First-principles data

compound & space group & case & method & remark & result \\
\hline
CdNiSe$_{2}$ & R3m & (11-20)-oriented surface, 8.2-Å-thick slab & r2SCAN & - & total magnetic moment per atom 0.2 μB per atom \\
ordered Sr$_{0.5}$Ca$_{0.5}$ & Pm-3m & - & PBE & - & polycrystalline shear modulus in the Voigt-Reuss-Hill approximation 7.97 GPa; E$_{Hill}$ 20.60 GPa; single-crystal elastic constant C11 19.94 GPa; single-crystal elastic constant C12 14.84 GPa; single-crystal elastic constant C44 16.25 GPa \\
ordered Al$_{0.75}$In$_{0.25}$N & Cm & - & HSE06 & - & theoretical bandgap energy 3.5 eV \\
4H-ZnS & P63mc & Se substituting for S (site 2 of 2), 1 in 16 & LDA & - & a 3.753 Å; unit-cell parameter c 12.30 Å; doped-site bond distance d$_{avg}$, averaged over the 4 nearest neighbours 2.378 Å; volume change per atom 1.016 % \\
ZrSe$_{2}$ & - & $\mathrm{Bi_{Zr}}$ in a sheet, 1 out of 12 & PBE+rVV10L & - & theoretical largest eigenvalue gap in the neighborhood of the Fermi level 0.551 eV; theoretical highest occupied to lowest unoccupied eigenvalue gap 0.000 eV \\
MgScGe2 & Amm2 & Na substituting for Sc, 14.3% Na & PBEsol & - & a 3.770 Å; unit-cell edge length b 4.083 Å; unit-cell parameter c 9.967 Å; doped-site bond distance d$_{avg}$, averaged over the 7 nearest neighbours 2.949 Å; volume change per atom 1.609 % \\
In2PSb & R3m & neutral P-on-Sb antisite, 28-atom cell & PBE & doubtful & average DOS within approximately ±0.4 eV of the Fermi level 0.042 states/eV per atom \\
InGa5P3As3 & P31m & (10-10) surface, 18.1 Å film & PW91 & - & theoretical bandgap energy 0.9 eV \\